Pd₂InSn (space group P4/mmm, #123), on the lattice of Pd2InAl by LAK (remark: doubtful) → mean Fermi velocity ⟨vF⟩ 8.204 10⁵ m/s
Ta₂MoGa (space group P4/mmm, #123) by HSEsol (remark: doubtful) → mean Fermi velocity ⟨vF⟩ 4.620 10⁵ m/s
Pd₂PtSn (space group P4/mmm, #123), -4.5% biaxial strain in the (001) plane, other dimensions held by DFT-r2SCAN → mean Fermi velocity ⟨vF⟩ 2.736 10⁵ m/s, energy difference ΔE with respect to the unstrained lattice 99.55 meV per atom, avg. in-plane stress (+ = tension) -24.96 GPa
zirconium monosulfide (space group P4/nmm, #129) by DFT-r2SCAN (remark: doubtful) → mean Fermi velocity ⟨vF⟩ 4.759 10⁵ m/s
TaNi₂Ag (space group P4/mmm, #123), on the lattice of VNi2Ag by DFT (LDA) (remark: doubtful) → mean Fermi velocity ⟨vF⟩ 4.192 10⁵ m/s
CdSn (space group Pm3̄m, #221) by rVV10 (remark: doubtful) → mean Fermi velocity ⟨vF⟩ 12.14 10⁵ m/s
lanthanum(II) bromide (space group R3m, #160), +1.2% biaxial strain in the (0001) plane by HSE06+D3(BJ) → mean Fermi velocity ⟨vF⟩ 1.555 10⁵ m/s, energy difference ΔE with respect to the unstrained lattice 1.767 meV per atom, avg. in-plane stress (+ = tension) 0.727 GPa
InAl3 (space group Cmmm) by DFT-HSE06 (remark: doubtful) → mean Fermi velocity ⟨vF⟩ 12.56 10⁵ m/s